With GGA-PBEsol, we obtain for GeSiN$_{2}$O [Cc, monoclinic] (-1.5% biaxial strain parallel to (010)) an electron band mass of 0.43 m0.